{"formula": "Ra3Sc2IrO9", "sg": "P-3m1", "xc": "r2SCAN meta-GGA", "remark": "the magnetic order is undecided", "largest atomic magnetic moment [μ_B]": 1.08, "magnetic polarization J [T]": 0.00}
{"formula": "Li2MgHgP2", "sg": "I-42d", "xc": "r2SCAN meta-GGA", "B_0 [GPa]": 58}
{"formula": "NH4In4IBr4", "sg": "P21/m", "xc": "r2SCAN+rVV10", "formation energy from the elements [eV atom⁻¹]": -0.62}
{"formula": "BaI2", "sg": "Pa-3", "case": "(111) slab", "xc": "r2SCAN meta-GGA", "γ_surf [J m⁻²]": 0.16}
{"formula": "CaTaNbO4", "sg": "Pma2", "xc": "r2SCAN meta-GGA", "formation energy from the elements [eV atom⁻¹]": -2.92}
{"formula": "Cs2Ag", "sg": "P21/m", "xc": "r2SCAN meta-GGA", "formation energy from the elements [eV atom⁻¹]": 0.04}
{"formula": "W3O8", "sg": "Cmmm", "xc": "r2SCAN meta-GGA", "ρ [g/cc]": 7.66, "ΔE vs. competing phases [meV atom⁻¹]": 35, "cohesive energy E_c [eV atom⁻¹]": 6.49, "N(E_F) [per eV per atom]": 0.26}
{"formula": "In3Ga4AlSe12S8", "sg": "P2", "xc": "r2SCAN+rVV10", "formation energy from the elements [eV atom⁻¹]": -0.49}